Calculated properties

Q: What does PBEsol give for PtNiCo$_{2}$ (C2/m)?
A: The avg. NN distance at the Co site (12 neighbors) is 2.552 Å.

Task: estimate the PBEsol result for CoZn$_{13}$ (C2/m).
Answer: avg. NN distance at the Co site (12 neighbors) 2.539 Å

Task: estimate the PBE result for Co$_{3}$Cu$_{5}$ (P2/m).
Answer: avg. NN distance at the Co site (12 neighbors) 2.537 Å